Computed values

| compound | space group | functional | ΔE_f [eV/atom] |
|---|---|---|---|
| WPt2S2Se4 | P3m1 | r²SCAN+rVV10 | -0.41 |